First-principles data

| compound | space group | system | theory | cell volume per atom [Å³ per atom] |
|---|---|---|---|---|
| YPt5 | No. 191 | - | DFT (LDA) | 17.4 |
| ZnSn3O4 | P4mm | - | r2SCAN+rVV10 | 17.0 |
| ordered Sn0.8Ge0.2Se2 | No. 164 | - | MACE-MPA-0+D3(BJ) (machine-learned potential) | 25.0 |
| CuAsN2 | No. 122 | - | DFT (LDA) | 10.8 |
| Zr2NiP | No. 11 | +0.8% biaxial strain in the (001) plane | MACE-MPA-0 (machine-learned potential) | 16.8 |
| PtNiCu2 | No. 12 | -1.5% biaxial strain in the (010) plane | DFT (PBE) | 12.5 |
| Cd2Zn3S4Se | R3m | - | DFT (r2SCAN) | 22.5 |
| Mg2ZnO3 | No. 164 | +1.2% biaxial strain in the (0001) plane | MACE-MPA-0 (machine-learned potential) | 10.0 |
| Cs2PbF6 | Fm-3m | at 1 GPa | DFT (PBE) | 22.1 |
| CdPbSTe | No. 160 | - | TPSS | 36.2 |
| chromium niobate | No. 44 | - | SevenNet-0 (machine-learned potential) | 18.6 |
| Ni3Si | Pm-3m | at 10 GPa | DFT (PBEsol) | 10.0 |